| Crystal | Space group | Functional | Result |
|---|---|---|---|
| C6H4Cl2MnN2 | P21/c, No. 14 | HSE06 hybrid DFT | calculated minimum direct band gap 3.42 eV |
| V3Ru3Ir2 | Pmmm | r2SCAN meta-GGA | total magnetic moment per atom 0.00 μB per atom |
| Bi3TeO7 | C2221, No. 20 | r2SCAN meta-GGA | partial DOS of Bi 6s states at EF per eV and Bi atom 0.009; partial DOS of Bi 6p states at EF per eV and Bi atom 0.051; partial DOS of Te 5s states at EF per eV and Te atom 0.38; partial DOS of Te 5p states at EF per eV and Te atom 0.070; partial DOS of O 2p states at EF per eV and O atom 0.11 |
| orthorhombic TiNiSi | Pnma | r2SCAN meta-GGA | stiffness coefficient c44 126 GPa; stiffness coefficient c55 121 GPa; stiffness coefficient c66 142 GPa |
| Bi2Se4Cl7 | P-1, No. 2 | r2SCAN+rVV10 | formation enthalpy -0.81 eV per atom |
| BaSrCuO3 | C2/m, No. 12 | HSE06 hybrid DFT | calculated minimum direct band gap 3.24 eV |
| Ta2NbS6 | C2/m | r2SCAN+rVV10 | shear modulus μ 26.2 GPa; modulus of elasticity 66.1 GPa; Poisson's ratio σ 0.26; ρ 5.96 g/cm³; incompressibility K 37.3 GPa; universal elastic anisotropy (AU) 9.0 |
| NbFe2Pd6 | C2/m, No. 12 | r2SCAN meta-GGA | average QTAIM charge of Nb 1.44 e; average QTAIM charge of Fe 0.65 e; average QTAIM charge of Pd -0.45 e |
| Ba2In2Ga | C2/m, No. 12 | r2SCAN meta-GGA | In–Ga nearest-neighbor distance 2.70 Å; Ba–Ga nearest-neighbor distance 3.53 Å; Ba–In nearest-neighbor distance 3.56 Å |
| KYbW2O8 | C2/c | HSE06 hybrid DFT | calculated band gap 4.72 eV |
| BiInS2 | R-3m, No. 166 | r2SCAN+rVV10 | CIE 1976 lightness 81; a* (CIELAB colour) -5; CIELAB b* 1; CIELAB chroma 5 |
| Ra2NbVO6 | I4/mmm, No. 139 | r2SCAN+U | m*_DOS (electrons) 1.7 m0; effective conduction band density of states (300 K) 5.6e+19 per cm³; gap to the next-higher conduction band in the same spin channel 0.73 eV; effective mass (holes) 6.1 m0; m*_DOS,h 9.0 m0; hole effective density of states (Nv) at 300 K 6.7e+20 per cm³ |